Computed values

We ran r²SCAN+D3(BJ) on C8H10N14O4 in P-1 (+2% (001) biaxial strain) and found that its hole conductivity effective mass (directional harmonic mean) is 2.093 mₑ, its strain energy Es is 0.682 meV per atom and its average in-plane normal stress (+ tensile, − compressive) is 0.510 GPa.
When NaAuO2 (sodium gold oxide) in Cmcm is calculated with r2SCAN meta-GGA, the hole conductivity effective mass (directional harmonic mean) is 2.000 mₑ.
When C10H24As2O4 in C2/m is calculated with DFT-LDA (remark: doubtful), the hole conductivity effective mass (directional harmonic mean) is 1.722 mₑ.
When MgGeO3 in Pbca is calculated with MVS, the hole conductivity effective mass (directional harmonic mean) is 5.797 mₑ.